Computed values

harmonic transition-state theory on rev-vdW-DF2 predicts that the reaction H2* + F* → HF* + H* on Al/Ru-terminated RuAl(110) (remark: this method missed its lab check on barriers; DFT didn't follow the whole path; the saddle is mainly another motion than the bond's breaking) has a log10 of the site-normalized forward rate constant in s⁻¹ at unit coverages, 200 °C of 1.6, a log10 of the site-normalized forward rate constant in s⁻¹ at unit coverages, 300 °C of 3.6, a log10 of the site-normalized forward rate constant in s⁻¹ at unit coverages, 400 °C of 5.0 and a log10 of the backward rate constant in site⁻¹ s⁻¹ at 300 °C and unit coverages of 9.9.
harmonic transition-state theory on rev-vdW-DF2 gives CF₃CHO* → CF₃CO* + H* on Ir(111) precovered with 2.9 I/nm² (1.03 nm² cell) (remark: this method missed its lab check on clean surfaces' barriers; only an estimate, as no saddle converged) a log₁₀ of the forward rate constant kf (s⁻¹) at 200 °C of 12.9, a log₁₀ of the forward rate constant kf (s⁻¹) at 300 °C of 12.9, a log₁₀ of the forward rate constant kf (s⁻¹) at 400 °C of 12.9 and a log10 of the backward rate constant in site⁻¹ s⁻¹ at 300 °C and unit coverages of 7.3.
harmonic transition-state theory on rev-vdW-DF2 gives the reaction Al(acac)(CH3)* → Al(acac)* + CH3* on Ru(10-11) (acac: acetylacetonate) (remark: this method missed its lab check on barriers) a log₁₀ of the forward rate constant kf (s⁻¹) at 200 °C of 4.3, a log₁₀ of the forward rate constant kf (s⁻¹) at 300 °C of 5.8, a log₁₀ of the forward rate constant kf (s⁻¹) at 400 °C of 6.9 and a log10 of the backward rate constant in site⁻¹ s⁻¹ at 300 °C and unit coverages of 5.8.
harmonic transition-state theory on RPBE//rev-vdW-DF2 gives the reaction Rh(CH2CHCHCH2)(Cp)* → Rh(cyclo[CCHCHCHCH])(CH2CHCHCH2)* + H* on Rh(211) precovered with 1.7 (Cp) per nm² (1.78 nm² cell) (remark: the layer rearranges into a higher form than its reference, and a lower one may exist; the search may have missed a lower arrangement of the layer; may be too fast, as any rise to the separated fragments isn't counted; the reactant is unbound in this method, so this means little) a log₁₀ of the forward rate constant kf (s⁻¹) at 200 °C of 8.2, a log₁₀ of the forward rate constant kf (s⁻¹) at 300 °C of 9.1 and a log₁₀ of the forward rate constant kf (s⁻¹) at 400 °C of 9.7.
harmonic transition-state theory on rev-vdW-DF2 gives the reaction Mo(PhEt)2* → Mo(cyclo[C(CHCH3)CHCHCHCHCH])(PhEt)* + H* on Mo(321) (PhEt: ethylbenzene) (remark: this method missed its lab check on barriers; an adsorbate's ring lies on the surface, and has nearly left its metal) a log₁₀ of the forward rate constant kf (s⁻¹) at 200 °C of 9.4, a log₁₀ of the forward rate constant kf (s⁻¹) at 300 °C of 9.9 and a log₁₀ of the forward rate constant kf (s⁻¹) at 400 °C of 10.3.
harmonic transition-state theory on optB88-vdW//rev-vdW-DF2 gives SiClF* dissociation to SiF* and Cl* on Mo/Si-terminated t-MoSi₂(110) (remark: the same calculation in rev-vdW-DF2 missed its lab check on barriers) a log₁₀ of the forward rate constant kf (s⁻¹) at 200 °C of 11.4, a log₁₀ of the forward rate constant kf (s⁻¹) at 300 °C of 11.7, a log₁₀ of the forward rate constant kf (s⁻¹) at 400 °C of 11.9 and a log10 of the backward rate constant in site⁻¹ s⁻¹ at 300 °C and unit coverages of 9.2.
harmonic transition-state theory on RPBE//rev-vdW-DF2 gives the elementary step SiH₃Cl* → SiH₂Cl* + H* on the Co/Si-terminated CoSi(100) surface precovered by 2.6 acac nm⁻² (1.56 nm² cell, acac: acetylacetonate) (remark: the barrier may be too high, as the path starts above the reactants' lowest state; the reactant is unbound in this method, so this means little) a log₁₀ of the forward rate constant kf (s⁻¹) at 200 °C of 7.2, a log₁₀ of the forward rate constant kf (s⁻¹) at 300 °C of 8.3 and a log₁₀ of the forward rate constant kf (s⁻¹) at 400 °C of 9.1.
harmonic transition-state theory on r²SCAN+rVV10//rev-vdW-DF2 predicts that NiCl₂* + H* → NiCl* + HCl* on Si-terminated NiSi₂(111) with a H precoverage of 7.8 per nm² (1.15 nm² cell) (remark: the same calculation in rev-vdW-DF2 missed its lab check on clean surfaces' barriers; the layer rearranges into a higher form than its reference, and a lower one may exist; it may split as it lands) has a log10 of the site-normalized forward rate constant in s⁻¹ at unit coverages, 200 °C of 2.9, a log10 of the site-normalized forward rate constant in s⁻¹ at unit coverages, 300 °C of 4.7 and a log10 of the site-normalized forward rate constant in s⁻¹ at unit coverages, 400 °C of 6.0.
harmonic transition-state theory on rev-vdW-DF2 predicts that the reaction Al(CH3)2Cl* → Al(CH3)Cl* + CH3* on Al/Ni-terminated NiAl(110) precovered with 2.4 dmap per nm² (1.64 nm² cell, dmap: 1-dimethylamino-2-propoxide) (remark: this method missed its lab check on clean surfaces' barriers; the layer has a lower arrangement that the search missed; the barrier may be too high, as the path starts above the reactants' lowest state; the layer rearranges into a higher form than its reference, and a lower one may exist; may be too fast, as any rise to the separated fragments isn't counted) has a log₁₀ of the forward rate constant kf (s⁻¹) at 200 °C of 9.1, a log₁₀ of the forward rate constant kf (s⁻¹) at 300 °C of 9.7 and a log₁₀ of the forward rate constant kf (s⁻¹) at 400 °C of 10.1.
harmonic transition-state theory on RPBE//rev-vdW-DF2 predicts that the reaction Cu(P(CH3)3)(acac)* → Cu(P(CH3)3)* + acac* on Al-terminated θ-CuAl2(001) precovered with 5.5 CH3 per nm² (1.83 nm² cell, acac: acetylacetonate) (remark: the surface itself rearranges; the layer rearranges into a higher form than its reference, and a lower one may exist; it may split as it lands; only an estimate, as no saddle converged; may be too fast, as any rise to the separated fragments isn't counted; the reactant is unbound in this method, so this means little) has a log₁₀ of the forward rate constant kf (s⁻¹) at 200 °C of 11.3, a log₁₀ of the forward rate constant kf (s⁻¹) at 300 °C of 11.6 and a log₁₀ of the forward rate constant kf (s⁻¹) at 400 °C of 11.8.
harmonic transition-state theory on rev-vdW-DF2 gives the reaction AlH(dmap)* → Al(dmap)* + H* on Al-terminated Ni2Al3(10-11) (dmap: 1-dimethylamino-2-propoxide) (remark: this method missed its lab check on barriers) a log₁₀ of the forward rate constant kf (s⁻¹) at 200 °C of 8.3, a log₁₀ of the forward rate constant kf (s⁻¹) at 300 °C of 9.2, a log₁₀ of the forward rate constant kf (s⁻¹) at 400 °C of 9.8 and a log10 of the backward rate constant in site⁻¹ s⁻¹ at 300 °C and unit coverages of 8.7.
harmonic transition-state theory on r²SCAN+rVV10//rev-vdW-DF2 gives the reaction AlClI* → AlCl* + I* on Al-terminated D023-ZrAl3(110) (remark: the same calculation in rev-vdW-DF2 missed its lab check on barriers) a log₁₀ of the forward rate constant kf (s⁻¹) at 200 °C of 11.2, a log₁₀ of the forward rate constant kf (s⁻¹) at 300 °C of 11.4, a log₁₀ of the forward rate constant kf (s⁻¹) at 400 °C of 11.6 and a log10 of the backward rate constant in site⁻¹ s⁻¹ at 300 °C and unit coverages of 10.7.
harmonic transition-state theory on optB88-vdW//rev-vdW-DF2 predicts that the reaction Ti(cyclo[CCHCHCHCH])Cl3* → TiCl3* + cyclo[CCHCHCHCH]* on Si/Ti-terminated Ti5Si3(0001) (remark: the same calculation in rev-vdW-DF2 missed its lab check on barriers; a bond is so stretched that an adsorbate may be little more than its pieces; the program warned about an electronic state) has a log₁₀ of the forward rate constant kf (s⁻¹) at 200 °C of 9.3, a log₁₀ of the forward rate constant kf (s⁻¹) at 300 °C of 10.0 and a log₁₀ of the forward rate constant kf (s⁻¹) at 400 °C of 10.4.